Calculated properties

formula; case; method; remark; transition-state energy relative to the adsorbed reactant [eV]; ETS − E(gas-phase reactant) [eV]
reaction Al(N(CH3)2)2(iPr-amd)* → Al(N(CH3)2)(iPr-amd)* + N(CH3)2* on Al-terminated θ-CuAl2(001); iPr-amd: N,N'-diisopropylacetamidinate; rev-vdW-DF2; this method missed its lab check; 0.69; -1.53
the reaction Si(CH3)3(OC(CH3)(CHC(CH3)(O)))* → Si(CH3)2(OC(CH3)(CHC(CH3)(O)))* + CH3* on Ru(0001); -; rev-vdW-DF2; this method missed its lab check; 0.90; -1.64